DFT results

With DFT-r2SCAN, we obtain for BaMg3In2 (P6_3/mmc) a N(EF) of 0.50 per eV per atom.
Calculations on Pd4Pt3Ga (C2/m) with DFT-r2SCAN yield an electron occupation of the 4d subshell per palladium atom of 9.3, an occupied Pd 4d band center relative to the Fermi level of -2.57 eV, an electron occupation of the 5d subshell per platinum atom of 9.0, an occupied Pt 5d band center relative to the Fermi level of -3.31 eV, an electron occupation of the 4s subshell per gallium atom of 1.1 and an occupied Ga 4s band center relative to the Fermi level of -7.67 eV.